First-principles data

Compound  Space group  System  Theory  Remark  Result
rutile SnO2  P42/mnm  S migration by the vacancy mechanism, path: the lowest for long-range travel along one line, on O's site, paired with a vacancy of O, charge +2  r2SCAN  not checked against measurements  E_mig 2.23 eV
a-In-Ga-O (cation ratio In:Ga = 2:1)  -  O atom (neighbours Ga at 1.95 Å (which has 4 O), In at 2.23 Å (6 O), In at 2.24 Å (5 O), In at 2.35 Å (6 O); 2.42 Å from the defect) at an O vacancy (charge 0; the missing O was bonded to 2 In and 1 Ga; nearest metals In at 1.9 Å, In at 2.1 Å, Ga at 2.2 Å, In at 3.6 Å and In at 3.6 Å)  r2SCAN  such values missed their lab check; a learned potential made the glass; it may ionize in a larger cell  ¹⁷O quadrupole coupling constant (C_Q) -2.39 MHz; quadrupolar asymmetry parameter η_Q 0.84
Ti2AlN  P6_3/mmc  MAX-phase structure, in tension along [2-1-10], other stresses relaxed  r2SCAN  past the first instability in r2SCAN  ΔV/V_0 at 20% tensile strain 11.2 %; ΔV/V_0 at 22.5% tensile strain 12.5 %; ΔV/V_0 at 25% tensile strain 13.1 %; ΔV/V_0 at 26.2% tensile strain 13.2 %
ZrSSe/ZrSe2 van der Waals bilayer in AbC BcA stacking, upper ZrSSe layer with Se facing ZrSe2, S facing vacuum and Zr in between  -  sites lettered from the bottom, anions in capitals, strained to a common lattice  rev-vdW-DF2 with spin-orbit coupling  not checked against measurements; rough, as the gap is nearly or fully closed  valence band maximum at the Γ point with respect to the top-surface vacuum level -5.468 eV; VBM weight on layer 1 from the bottom 99 %; VBM weight on layer 2 from the bottom 1 %; CB edge position (M point) vs. top vacuum level -5.392 eV; fraction of the CBM probability density in layer 1 from the bottom 54 %; fraction of the CBM probability density in layer 2 from the bottom 46 %
Na-Al co-doped h-BN-like ZnO (8.33% Na, 8.33% Al of cation sites), constrained to be planar  -  stress-free, one quasi-random Zn40Na4Al4O48 cell  PBEsol  not checked against measurements  lattice parameter a 3.440 Å; unit-cell parameter c 4.404 Å
β-Si3N4(0001) covered with NH2 (6.0 nm⁻²) and NH (6.0 nm⁻²)  -  band of the rock of CH3 bonded to Si (the higher in wavenumber of 2 such; 2 modes per cell) at the reacting site after the step N-H* + SiMe3(NMe2) → N-SiMe2(NMe2)* + CH4, 1.5 nm² cell  r2SCAN+rVV10  such values missed their lab check in r2SCAN+rVV10; the product may have lower forms  position of the band's lowest-lying mode in the harmonic approximation 844 1/cm; ω_harm (highest mode of the band) 855 1/cm
TaN  P-6m2  substitutional Li impurity at the Ta site, rich limits set by the pure elements or spontaneous vacancies, ignoring other compounds  r2SCAN  not checked against measurements; a structure wasn't relaxed in its final electronic state  defect formation energy of dissolved Li, Ta-rich chemical potentials, bulk Li reference 2.24 eV; defect formation energy of dissolved Li, N-rich chemical potentials, bulk Li reference -0.42 eV
Zr substituting for Ni at the Σ5 (210)[001] symmetric tilt grain boundary in CsCl-type NiAl  -  one Zr atom per 0.37 nm² of boundary, pulled along its normal at 0 K with the lateral lattice held, 88-site bicrystal 5.7 Å across at its narrowest with boundaries 14 Å apart, strain counted from the clean bicrystal's length  r2SCAN  -  distance between the Al-Ni neighbours that the load stretches most (at 0% strain) 2.56 Å; max. cavity radius r_max (to nearest nucleus, ε = 0%) 2.0 Å
interstitial H near the interface of Al2SiO5 on GaN(0001)  -  5.1 Å into the GaN from interface 2, the N face, (000-1), of GaN against Al2SiO5, bonded to 1 N at charge +1, bonded to 3 Ga at charge -1  r2SCAN  one site in one model; shallow levels aren't counted  lowest-energy charge state over the entire GaN bandgap 1 e
IrF6* → IrF5* + F* on Al/Ir-terminated IrAl(110) with 6.8 preadsorbed CH3 per nm²  -  1.02 nm² cell  harmonic transition-state theory on r2SCAN+rVV10//rev-vdW-DF2  the same calculation in rev-vdW-DF2 missed its lab check on clean surfaces' barriers; the saddle has no imaginary mode on a rigid slab; any barrier to entering the layer is left out; may be too fast, as any rise to the separated fragments isn't counted  log10 of the unblocked reaction probability per gas-surface encounter at 300 °C (no blocking by the layer) 0.0
bare Ru(0001)  -  one impact of a neutral 50 eV Ar atom, incident along the normal, aimed at a point 0.1 Å from the middle of the widest gap between the top atoms, on a line that passes 1.46 Å from Ru at the top and 1.58 Å from Ru at the top, slab at 0 K, at the moment of the greatest force on the projectile  PBEsol on r2SCAN geometries  not checked against measurements; one trajectory, not a mean  P.E. w.r.t. the resting slab and a non-interacting projectile 23.89 eV
amorphous In-Ga-Zn oxide (In:Ga:Zn = 2:1:2)  -  O atom (neighbours Ga at 1.98 Å (which has 5 O), Zn at 2.00 Å (4 O), In at 2.10 Å (5 O), Zn at 2.13 Å (5 O)), defect-free, quenched sample 6, 1 eV broadening, energy scale calibrated to ZnO's measured peak  r2SCAN with a full core hole  not checked against measurements; a learned potential made the glass  oxygen K-edge photoabsorption cross section at peak 1 of 3 1.15 Mb; O K-edge absorption cross section at the 2nd of 3 peaks 0.66 Mb; peak absorption cross section σ_peak at the oxygen K edge (3rd peak out of 3) 0.38 Mb